Calculated properties

- Ta2Te [C2/m]: r2SCAN meta-GGA interband ε_2 averaged over 800–2500 nm 39
- KEuS2 [R-3m]: r²SCAN+rVV10 interband ε_2 averaged over 800–2500 nm 2.4
- ScZnSn [P63/mmc]: r2SCAN meta-GGA interband ε_2 averaged over 800–2500 nm 26
- Sc4Pd15In [P4/mmm]: r2SCAN meta-GGA interband ε_2 averaged over 800–2500 nm 20
- La2AgAu3Si4 [P-4m2]: r2SCAN meta-GGA interband ε_2 averaged over 800–2500 nm 28
- Sc5GeS4 [I4/m]: r2SCAN meta-GGA interband ε_2 averaged over 800–2500 nm 5.4
- Pd8Cu2S [Immm]: r2SCAN meta-GGA interband ε_2 averaged over 800–2500 nm 55
- HoCuSb2 [P4/nmm]: r2SCAN meta-GGA interband ε_2 averaged over 800–2500 nm 17
- Ca3Ni2P3 [Cmcm]: r2SCAN meta-GGA interband ε_2 averaged over 800–2500 nm 11
- La3Pt4Sb4 [Immm]: r2SCAN meta-GGA interband ε_2 averaged over 800–2500 nm 27
- HfTiMnRh [P4mm]: r2SCAN meta-GGA interband ε_2 averaged over 800–2500 nm 45
- LaMgNi2Ge2 [P-3m1]: r2SCAN meta-GGA interband ε_2 averaged over 800–2500 nm 23
- Zr4In2CN [P-3m1]: r2SCAN meta-GGA interband ε_2 averaged over 800–2500 nm 28
- ScZr2ZnN [P4/mmm]: r2SCAN meta-GGA interband ε_2 averaged over 800–2500 nm 13
- GdIn [Pmmm]: r2SCAN meta-GGA interband ε_2 averaged over 800–2500 nm 26
- Ba2InN [Cmcm]: r²SCAN+rVV10 interband ε_2 averaged over 800–2500 nm 11
- La2MgCoSb [P4/mmm]: r²SCAN+rVV10 interband ε_2 averaged over 800–2500 nm 27
- V2MoCr [P4/mmm]: r2SCAN meta-GGA interband ε_2 averaged over 800–2500 nm 39
- YRh2PtB [P4/mmm]: r2SCAN meta-GGA interband ε_2 averaged over 800–2500 nm 21
- MoCrGaC [P63mc]: r2SCAN meta-GGA interband ε_2 averaged over 800–2500 nm 36
- HoV6Sn6 [P6/mmm]: r2SCAN meta-GGA interband ε_2 averaged over 800–2500 nm 38
- Rh5PdGa6 [Immm]: r2SCAN meta-GGA interband ε_2 averaged over 800–2500 nm 25
- YTa2N4 [Cmcm]: r2SCAN meta-GGA interband ε_2 averaged over 800–2500 nm 3.3
- La2Pt3AuSi4 [P-4m2]: r2SCAN meta-GGA interband ε_2 averaged over 800–2500 nm 25
- LaCu2Al4Si [Pmm2]: r2SCAN meta-GGA interband ε_2 averaged over 800–2500 nm 37
- FeNi5Pt2 [I4/mmm]: r2SCAN meta-GGA interband ε_2 averaged over 800–2500 nm 55
- MgRu2As2 [I4/mmm]: r2SCAN meta-GGA interband ε_2 averaged over 800–2500 nm 15
- Zr3Ni2IrAl3 [P-62m]: r2SCAN meta-GGA interband ε_2 averaged over 800–2500 nm 31
- Ir2ZrAl [P4/mmm]: r2SCAN meta-GGA interband ε_2 averaged over 800–2500 nm 9.9
- Y2RuAl [P4/mmm]: r2SCAN meta-GGA interband ε_2 averaged over 800–2500 nm 16
- MgIr4Al3 [P4/mmm]: r2SCAN meta-GGA interband ε_2 averaged over 800–2500 nm 12
- Mn2ZnC [P63/mmc]: r2SCAN meta-GGA interband ε_2 averaged over 800–2500 nm 38